{"formula": "Pb2ZrTiO6", "sg": "P4mm", "xc": "SCAN", "hole conductivity effective mass (directional harmonic mean) [m₀]": 0.542}
{"formula": "TiTa", "sg": "P-3m1", "xc": "rSCAN", "average DOS within approximately ±0.2 eV of the Fermi level [states/eV per atom]": 1.327, "⟨vF⟩ [10⁵ m/s]": 3.065}